Computed values

| Compound | Space group | Theory | Remark | Result |
|---|---|---|---|---|
| Rb2PuF6 | #164 | r2SCAN+U | - | opposite-spin valence band edge below the VBM 2.07 eV; fully spin-polarised energy range at the bottom of the conduction band 0.99 eV |
| CsRbAu2Se2 | #38 | r2SCAN+rVV10 | - | electron effective mass for density of states calculations 0.72 mₑ; effective density of states in the conduction band at 300 K 1.5e+19 per cm³; energy separation to the next conduction band 0.18 eV; effective mass of holes 0.94 mₑ; hole DOS mass mdh 1.1 mₑ; valence band effective density of states Nv at 300 K 2.7e+19 per cm³ |
| CaIr3Sn2 | P6/mmm | DFT-r2SCAN | - | unscreened plasma energy of the conduction electrons 5.30 eV; minimum Drude plasma frequency over polarization directions 2.74 eV; lowest plasmon energy ħω_pl 15.19 eV; plasmonic FOM (−Re ε/Im ε) at 633 nm 0.31; solar absorptance αs (opaque) 38 %; visible light transmission (VLT) through a 10 nm film 35 % |
| TlPmGeCl6 | P-31c | DFT-HSE06 | 4f levels left out | calculated direct gap Eg^dir 4.65 eV; calculated electronic band gap Eg with SOC included 4.24 eV; calculated Eg^dir (with SOC) 4.29 eV |
| Rh3Bi | #221 | DFT-r2SCAN | - | Drude plasma frequency 3.34 eV; root mean square (RMS) electron velocity on the Fermi surface 4.14 ×10⁵ m/s; product of electrical resistivity ρ and carrier mean free path λ 18.6 ×10⁻¹⁶ Ω m² |
| La2Rh2Sn | #15 | DFT-r2SCAN | - | Im ε_inter at ħω = 0.5 eV 53; Im ε_inter at ħω = 0.75 eV 38; Im ε_inter at ħω = 1 eV 32; Im ε_inter at ħω = 1.25 eV 24; Im ε_inter at ħω = 1.5 eV 23; Im ε_inter at ħω = 2 eV 19 |
| C21H14N2O3 | P21 | r2SCAN+rVV10 | - | b-axis hole effective mass 9.9 mₑ |
| Tl2Cu2PuTe4 | C2/m | r2SCAN+rVV10 | - | largest spin magnetic moment in an atom-centered sphere 4.75 μB |